Calculations on the aqueous oxidation of the Si-Si bond of SiH3-SiH3 (a cluster model of silicon) by H2O2 with F⁻ (microsolvated by 3 additional waters, 1 M etchant with its components preassociated, oxidation via a stepwise route) with ωB97M-V/SMD//B3LYP-D4 (remark: this method missed its lab check) yield a Gibbs energy of the reactant complex relative to the separated reactants (25 °C) of 23.1 kJ/mol, a Gibbs energy of the first transition state relative to the separated reactants (Si-O forms and 2 H transfers, 25 °C) of 71.6 kJ/mol, a Gibbs energy of the intermediate relative to the separated reactants (adduct, 25 °C) of 69.0 kJ/mol, a Gibbs energy of the second transition state relative to the separated reactants (Si-O forms, Si-Si breaks, O-O breaks and H transfer, 25 °C) of 101.5 kJ/mol and a Gibbs energy of the product complex relative to the separated reactants (25 °C) of -489.1 kJ/mol.
With PBE0-D3(BJ)/SMD//B3LYP-D4, we obtain for the aqueous cleavage of the Si-Si bond of Si(BH3⁻)(SiH3)(OH)-SiH3 (a cluster model of silicon with boron) by OH⁻ (microsolvated by 3 extra waters, 1 mol/L etchant, associative route) (remark: this method missed its lab check; continuum solvation is poor at so high a charge) a Gibbs energy of the reactant complex relative to the separated reactants (25 °C) of 8.3 kJ/mol, a Gibbs energy of the first transition state relative to the separated reactants (Si-O forms, 25 °C) of 80.9 kJ/mol, a Gibbs energy of the first intermediate relative to the separated reactants (adduct, 25 °C) of 72.2 kJ/mol, a Gibbs energy of the second intermediate relative to the separated reactants (with the bond broken and a new group on the center, 25 °C) of 23.5 kJ/mol, a Gibbs energy of the third transition state relative to the separated reactants (H transfer, 25 °C) of 26.6 kJ/mol and a Gibbs energy of the product complex relative to the separated reactants (25 °C) of -51.7 kJ/mol.